With PBEsol ΔSCF on r²SCAN geometries, we obtain for hydrogen in an interstitial position adjacent to nitrogen in an interstitial position in c-Si (charge 0, atom: Si with 1 N at 1.71 Å and 3 Si at 2.32 to 2.34 Å, 1.7 Å from the defect) (remark: such values missed their lab check; one k-point can split like atoms by about 0.3 eV; the frozen core may make Si's shifts 10 to 20% too large) a Si 2p binding energy shift with respect to the pristine bulk of 0.13 eV. Calculations on a Si atom (bonded to 3 O at 1.61 to 1.64 Å and 1 Si at 2.57 Å; 1.3 Å from the defect's centre; 4.6 Å into the amorphous SiO2 from the interface at the Si face (0001) of 4H-SiC) at an O vacancy (charge 0; 4.6 Å into the amorphous SiO2 from the interface at the Si face (0001) of 4H-SiC) in a stack of SiO2/4H-SiC structure (polar faces) after nitridation with HSE06 ΔSCF (remark: atoms' shifts narrowly missed their lab check; one small model of the interface; the frozen core made Si's shifts 12% too large in test molecules) yield a ΔBE (Si 2p, same atom, with defect minus without) of -0.66 eV. Calculations on a Si atom (bonded to 1 H at 1.47 Å and 3 O at 1.61 to 1.62 Å; 6.1 Å into the amorphous SiO2 from the interface) in a stack of nitrided SiO2 on (110) silicon with PBEsol ΔSCF on HSE06 geometries (remark: atoms' shifts narrowly missed their lab check; one small model of the interface; the frozen core made Si's shifts 12% too large in test molecules; includes this model's interface dipole) yield a ΔBE(Si 2p) vs. the mean in the Si interior of 2.99 eV, an initial-state Si 2p CLS (vs. Si interior average) of 0.69 eV and a final-state contribution to the Si 2p core-level shift relative to the mean line inside the silicon of 2.30 eV.